DFT results

## BaSr3Zn2 (P4mm, no. 99)
PET-OMat-S (machine-learned potential) results
VRH shear modulus G: 11.18 GPa
VRH Young's modulus: 27.11 GPa
C11: 36.87 GPa
C12: 6.86 GPa
C13: 6.54 GPa
C33: 28.87 GPa

## Th2NBiO (I-4m2, no. 119)
DFT-PBEsol results
VRH shear modulus G: 49.31 GPa
VRH Young's modulus: 127.3 GPa
C11: 210.3 GPa
C12: 54.31 GPa
C13: 61.94 GPa
C33: 146.1 GPa

## Al3PAs2 (C2/m, no. 12)
SevenNet-l3i5 (machine-learned potential) results
VRH shear modulus G: 34.25 GPa
VRH Young's modulus: 90.67 GPa
Poisson's ratio (Hill): 0.324
polycrystalline longitudinal sound velocity: 5.663 km s⁻¹
shear sound speed (polycrystalline): 2.891 km s⁻¹
ΘD (elastic): 370.2 K

## Nb2RhAl3 (P63/mmc, no. 194)
PET-OMat-S (machine-learned potential) results
VRH shear modulus G: 95.35 GPa
VRH Young's modulus: 236.7 GPa
C11: 270.9 GPa
C12: 74.83 GPa
C13: 103.5 GPa
C33: 266.8 GPa

## Mo4W5Ir3Pt3Al9 (P1)
PET-OMAD-S (machine-learned potential) results
VRH shear modulus G: 81.53 GPa
VRH Young's modulus: 217.5 GPa
ω_max(Γ) of the simulation cell: 496.5 cm^-1
energy relative to the composition-weighted average of Mo3IrPtAl3 and W3IrPtAl3 in their P3 forms: -1.102 meV per atom
Poisson's ratio (Hill): 0.334
polycrystalline longitudinal sound velocity: 5.090 km s⁻¹

## Cd3ZnS3Te (Cm)
PET-MAD-S 1.6 (machine-learned potential) results
VRH shear modulus G: 17.11 GPa
VRH Young's modulus: 46.44 GPa
Poisson's ratio (Hill): 0.357
polycrystalline longitudinal sound velocity: 3.926 km s⁻¹
shear sound speed (polycrystalline): 1.852 km s⁻¹
ΘD (elastic): 209.3 K

## Li2SrO2 (P-3m1)
DFT (LDA) results
VRH shear modulus G: 59.54 GPa
VRH Young's modulus: 146.8 GPa
C11: 150.5 GPa
C12: 47.07 GPa
C13: 60.19 GPa
C33: 199.2 GPa

## Al4B4N7P (Pm, no. 6)
PET-MAD-S 1.6 (machine-learned potential) results
VRH shear modulus G: 116.6 GPa
VRH Young's modulus: 296.5 GPa
Poisson's ratio (Hill): 0.272

## Cu7Al3 (C2/m, no. 12)
EAM (force field) results
VRH shear modulus G: 56.04 GPa
VRH Young's modulus: 149.7 GPa
Poisson's ratio (Hill): 0.336
polycrystalline longitudinal sound velocity: 5.632 km s⁻¹
shear sound speed (polycrystalline): 2.799 km s⁻¹
ΘD (elastic): 406.1 K

## HgZn2Te3 (P3m1)
PET-OMat-S (machine-learned potential) results
VRH shear modulus G: 17.95 GPa
VRH Young's modulus: 46.61 GPa
C11: 65.18 GPa
C12: 25.58 GPa
C13: 22.90 GPa
C33: 74.29 GPa

## ScTi3Co2Ni6 (Cm, no. 8)
SevenNet-l3i5 (machine-learned potential) results
VRH shear modulus G: 61.11 GPa
VRH Young's modulus: 163.3 GPa
ω_max(Γ) of the simulation cell: 367.5 cm^-1
energy relative to the composition-weighted average of ScTi3Co8 and ScTi3Ni8 in their R3m forms: 4.757 meV per atom
Poisson's ratio (Hill): 0.336
polycrystalline longitudinal sound velocity: 5.848 km s⁻¹

## NbMo5 (C2/m)
PET-MAD-S 1.6 (machine-learned potential) results
VRH shear modulus G: 85.11 GPa
VRH Young's modulus: 218.0 GPa
Poisson's ratio (Hill): 0.281
polycrystalline longitudinal sound velocity: 5.314 km s⁻¹
shear sound speed (polycrystalline): 2.935 km s⁻¹
ΘD (elastic): 386.1 K

## Ge2SeO3 (P21, no. 4)
MACE-MPA-0 (machine-learned potential) results
VRH shear modulus G: 18.75 GPa
VRH Young's modulus: 44.27 GPa
ω_max(Γ) of the simulation cell: 800.2 cm^-1
energy relative to the composition-weighted average of GeO2 and GeSe2 in their P41212 forms: 65.25 meV per atom
Poisson's ratio (Hill): 0.181
polycrystalline longitudinal sound velocity: 3.459 km s⁻¹

## Ta2WCu (P4/mmm, no. 123)
PET-OMat-S (machine-learned potential) results
VRH shear modulus G: 77.96 GPa
VRH Young's modulus: 207.0 GPa
C11: 300.8 GPa
C12: 174.4 GPa
C13: 145.2 GPa
C33: 277.8 GPa

## Fe3Pd4Ni2 (C2/m, no. 12)
EAM (force field) results
VRH shear modulus G: 46.30 GPa
VRH Young's modulus: 127.1 GPa
ω_max(Γ) of the simulation cell: 242.4 cm^-1
Poisson's ratio (Hill): 0.373
polycrystalline longitudinal sound velocity: 4.769 km s⁻¹
shear sound speed (polycrystalline): 2.148 km s⁻¹

## Zn3SeTe2 (P63mc, no. 186)
PET-OMat-S (machine-learned potential) results
VRH shear modulus G: 21.85 GPa
VRH Young's modulus: 56.44 GPa
C11: 76.38 GPa
C12: 35.18 GPa
C13: 22.08 GPa
C33: 95.49 GPa